When a Ga0.625Al0.375As/Ga0.75Al0.25As heterostructure, pseudomorphic on GaAs(110) is calculated with HSE06 + spin-orbit coupling, the electron barrier from the first layer into the second is -0.116 eV, the hole barrier from the first layer into the second is -0.071 eV, the calculated first layer's gap is 1.811 eV and the calculated second layer's gap is 1.624 eV.
We ran HSE06 + spin-orbit coupling on a Ge0.625Si0.375/Ge0.25Si0.75 heterostructure, pseudomorphic on Ge0.25Si0.75(001) and found that its electron barrier from the first layer into the second is -0.182 eV, its hole barrier from the first layer into the second is 0.388 eV, its calculated first layer's gap is 0.814 eV and its calculated second layer's gap is 1.020 eV.
We ran r2SCAN+rVV10 on silver(111) (Fm-3m) covered by barium fluoride (111) (Fm-3m) (remark: this method missed its lab check) and found that its static permittivity of the film along the normal is 7.40.
We ran r2SCAN+rVV10 on KC2H3O3 in bilayer form (remark: this method failed a lab check: normal stiffness) and found that its normal stiffness is 36.3 GPa/nm.